4H-SiC in P63mc, Pt on Si's site, 4H polytype, charge +1, spin 1/2, on the hexagonal site of Si, about Cs symmetry, nucleus: Si with 4 C at 1.87 to 1.90 Å, 3.14 Å from the atom with the most spin
functional: DD-PBE0 on HSE06 geometries
remark: the isotropic part lacks core polarization
A_iso(²⁹Si): -20.6 MHz
²⁹Si anisotropic hyperfine parameter b (with A∥ = a + 2b): -1.54 MHz